Computed values

Rb4OBr2 (space group I4/mmm), temperature: 300, carriers: electrons, doping: 19
functional: strained cells' stresses (r2SCAN+rVV10)
AMSET input longitudinal modulus: 27 GPa